First-principles data

Compound	Symmetry	Functional	Formation energy [eV/atom]
BaAl2ZrO6	I-42m, #121	MACE-MPA-0+D3(BJ) (machine-learned potential)	-3.11